With r2SCAN+rVV10 with HSE06 band edges, we obtain for C on O's site in Te2O3F2 (space group P-1) (site 2i at 0.01 0.87 0.7) (remark: further charges may be stable) a trap level E$_{t}$ − E$_{v}$ (4+/3+) of 1.55 eV, a trap depth E$_{c}$ − E$_{t}$ (4+/3+) of 3.11 eV, a trap level E$_{t}$ − E$_{v}$ (3+/2+) of 1.62 eV, a trap depth E$_{c}$ − E$_{t}$ (3+/2+) of 3.04 eV, a trap level E$_{t}$ − E$_{v}$ (2+/2-) of 2.62 eV and a trap depth E$_{c}$ − E$_{t}$ (2+/2-) of 2.04 eV.